Computed values

At the r2SCAN+rVV10 level, Co3Ga2SnGe (space group C2/c) (spin-paired calculation) (remark: doubtful: it includes the strain energy of another functional's geometry) shows an E − E(FM start) of 64.75 meV per Co atom.